{"compound": "NaNO2", "space_group": "Imm2, #44", "system": "biaxial ε∥ = +1%, (010) plane", "method": "r2SCAN", "remark": "doubtful", "hole conductivity effective mass (directional harmonic mean) [m_0]": 8.750}
{"compound": "Y2ScAlN4", "space_group": "R-3m", "method": "PET-OMAD-S (machine-learned potential)", "remark": "without LO-TO splitting", "highest phonon wavenumber at q = 0 (without LO–TO splitting) [1/cm]": 653}
{"compound": "TaW2", "space_group": "P-3m1, #164", "method": "PET-OMat-S (machine-learned potential)", "volume [Å³ per atom]": 16.7}
{"compound": "HfZrMo2N4", "space_group": "P4/mmm, #123", "method": "MACE-MPA-0 (machine-learned potential)", "single-crystal elastic constant C44 [GPa]": 52.76, "ν_VRH": 0.356, "longitudinal sound speed in the polycrystalline material [km/s]": 6.448, "polycrystalline transverse sound velocity [km/s]": 3.051, "θD^el [K]": 456.5}